Calculated properties

[N12] ZnSb2O6 in P-31m, #162 (remark: doubtful): mh* (harmonic average over directions) = 3.368 mₑ
[PBEsol] nickel germanide (Ni2Ge) in P4/nmm, #129: average DOS within approximately ±0.2 eV of the Fermi level = 0.266 states/eV per atom, structural energy difference relative to the Pnma form = 41.66 meV/atom
[r2SCAN] MgZnNa4Si2Se8 in Amm2, at 2 GPa: atomic volume = 25.4 Å³ per atom
[rev-vdW-DF2] HfZr2VSe8 in P2/m: average distance from the V site to its 6 nearest neighbors = 2.563 Å
[SCAN] indium gallium tin oxide (In2Ga2SnO8) in C2/m, #12: calculated smallest direct gap = 2.101 eV
[HSE06] rubidium lead chloride (RbPbCl3) in R-3c, #167: effective mass of electrons = 0.48 mₑ
[EAM (force field)] Au-Al compound Au6Al in R-3, #148, pressure: 5 GPa: atomic volume = 16.8 Å³ per atom
[SOGGA] Hg5ZnS2Te4 in P3m1, #156, in the unit cell of Cd5ZnS2Te4: modulus of rigidity (Hill average) = 14.23 GPa, Young's modulus (Voigt–Reuss–Hill average) = 39.10 GPa, c11 = 74.50 GPa, c12 = 40.13 GPa, c13 = 37.95 GPa, c33 = 86.12 GPa
[PBEsol] Zr-Ni-Cu compound Zr3Ni2Cu in P4/mmm, #123: atomic volume = 16.2 Å³ per atom
[MS2] MgIn2SnO6 in P-3m1: mh* (harmonic average over directions) = 0.703 mₑ
[PBEsol] lithium iron phosphide (Li4FeP2) in Immm, #71: lowest optical-branch frequency at the BZ center (negative for an imaginary mode) = 108.6 cm⁻¹
[r2SCAN] Na2HgGeS4 in I-42m, #121: mh* (harmonic average over directions) = 1.500 mₑ
[PBEsol] Co2BO3F in R-3c, #167 (remark: not the ground state): K0 = 83 GPa
[PBEsol] LuSbO4 in I4_1/amd, #141: effective mass of electrons = 0.32 mₑ
[HLE17] hexagonal Gd2O3 in P-3m1, +1.8% shear strain between [11-20] and [1-100]: magnetization M = 2.80 μ_B/atom
[MS2] hafnium selenide (HfSe2) in Pa-3, #205 (remark: doubtful: it includes the strain energy of another functional's geometry): structural energy difference relative to the Pnma form = 110.9 meV/atom
[PBEsol] Ba2HfGeO6 in P4/mmm, #123, +2% axial strain along [100] at fixed cross-section: mean nearest-neighbour distance = 2.139 Å, minimum distance from O to its nearest neighbors = 1.855 Å, maximum distance from O to its first-shell neighbors = 2.081 Å
[PBEsol] Mg5FeS6 in C2/m: magnetization M = 0.33 μ_B/atom
[MACE-MPA-0 (machine-learned potential)] lanthanum chromium cobalt phosphide (La2CrCo3P4) in P-4m2, #115: K0 = 126 GPa
[PBEsol+D3(BJ)] CO2 in P4_2/mnm, #136, pressure: 1.5 GPa: calculated smallest direct gap = 7.108 eV
[PBEsol] cesium silver rhodium chloride (Cs2AgRhCl6) in Fm-3m, #225: E_form = -1.22 eV per atom
[MACE-MPA-0 (machine-learned potential)] Ni-Ag-Sn-Pb compound Ni6Ag2SnPb11 in Pm, #6: atomic volume = 23.3 Å³ per atom
[HSE06] ordered CdAlSi0.5Ge0.5O4F in C2, #5, uniaxial strain ∥ [010]: -1.6%: calculated band-gap energy = 4.49 eV
[r2SCAN] La6InPb2 in P-62m: atomic volume = 34.5 Å³ per atom
[r2SCAN] Mo-Rh-Al compound MoRh3Al2 in P4/mmm, #123, uniaxial strain ∥ [001]: -0.75%: atomic volume = 13.6 Å³ per atom
[PBEsol] LaHgGa2Al4 in P4/mmm: K0 = 76 GPa
[LDA] Ni-Ag-Pb compound Ni2AgPb in P4/mmm, #123: atomic volume = 14.4 Å³ per atom
[rVV10] C8H10N2Se6 in P1, #1: lowest optical-branch frequency at the BZ center (negative for an imaginary mode) = 37.79 cm⁻¹
[SCAN+rVV10] ordered Hf0.5Ti0.5S0.5SeTe0.5 in Pm, #6, shear strain of +4.5% between the [001] and [010] directions (remark: doubtful: the cells may differ in a second way, such as a distortion that only some of them made, so their differences needn't come from the stated change): average DOS within approximately ±0.2 eV of the Fermi level = 0.087 states/eV per atom
[PBEsol+SOC] manganese aluminum germanide (MnAl2Ge) in Cmcm, #63, antiferromagnetic order between adjacent (100) planes: magnetization M = 0.00 μ_B/atom
[r²SCAN+D3(BJ)] NbNO2F6 in C2/m (remark: doubtful): atomic volume = 13.2 Å³ per atom
[vdW-DF3-opt1] cadmium oxide (CdO) in Fm-3m, #225, under biaxial strain of +2% in the (001) plane: average DOS within approximately ±0.2 eV of the Fermi level = 0.189 states/eV per atom, Fermi-surface average of vF = 2.334 10⁵ m/s